1. ferroelectric orthorhombic HfO2, lutetium on the hafnium site (Lu_Hf), charge +1, spin 1, about C1 symmetry, nucleus: O with 2 Hf at 2.02 to 2.13 Å and 1 Lu at 2.39 Å, 2.96 Å from the atom with the most spin: DD-PBE0 on HSE06 geometries (remark: a lower, rearranged state exists; the electron may be partly the host's own) isotropic ¹⁷O hyperfine coupling a -19.1 MHz, axial ¹⁷O hyperfine coupling b (A∥ = a + 2b) -31.6 MHz, quadrupole coupling eQVzz/h of ¹⁷O -6.63 MHz, net spin on the atom (in its Voronoi cell) 0.399 electrons
2. monoclinic ZrO2, strontium–chlorine complex (Sr_Zr–Cl_O), charge -2, spin 1/2, on the O site with 3 Zr at a mean 2.09 Å, about C1 symmetry, nucleus: O with 4 Zr at 2.11 to 2.40 Å, 2.14 Å from the atom with the most spin: DD-PBE0 on HSE06 geometries isotropic ¹⁷O hyperfine coupling a 2.43 MHz, axial ¹⁷O hyperfine coupling b (A∥ = a + 2b) -5.77 MHz, quadrupole coupling eQVzz/h of ¹⁷O 0.62 MHz, net spin on the atom (in its Voronoi cell) 0.065 electrons
3. α-Al2O3 (R-3c, #167), zirconium–fluorine complex (Zr_Al–F_O), charge -1, spin 1/2, about C1 symmetry, nucleus: O with 3 Al at 1.81 to 1.98 Å and 1 Zr at 2.15 Å, 2.15 Å from the atom with the most spin: r²SCAN on HSE06 geometries (remark: in a test radical the isotropic part was over 25% off the all-electron value) isotropic ¹⁷O hyperfine coupling a -14.0 MHz, axial ¹⁷O hyperfine coupling b (A∥ = a + 2b) -5.81 MHz
4. HfZrO4 (Pc, #7), hydrogen–gallium complex (H_i–Ga_Hf), polar orthorhombic phase, Hf and Zr in alternate (001) planes, charge -1, spin 1/2, about C1 symmetry, nucleus: O with 1 Ga at 1.99 Å, 2 Zr at 2.17 to 2.21 Å and 1 Hf at 2.23 Å, 1.99 Å from the atom with the most spin: PBEsol on HSE06 geometries (remark: this charge is never the stable one) isotropic ¹⁷O hyperfine coupling a -67.7 MHz, axial ¹⁷O hyperfine coupling b (A∥ = a + 2b) -8.53 MHz, net spin on the atom (in its Voronoi cell) 0.064 electrons
5. MgO (Fm-3m), B on Mg's site next to F on O's site, charge +1, spin 1/2, about Cs symmetry, nucleus: O with 5 Mg at 1.97 to 2.06 Å, 2.77 Å from the atom with the most spin, mean of 2 alike: HSE isotropic ¹⁷O hyperfine coupling a -41.7 MHz, axial ¹⁷O hyperfine coupling b (A∥ = a + 2b) -4.95 MHz, quadrupole coupling eQVzz/h of ¹⁷O 1.47 MHz, field-gradient asymmetry η 0.15, net spin on the atom (in its Voronoi cell) 0.043 electrons, net s spin on the atom (in its PAW sphere) 0.005 electrons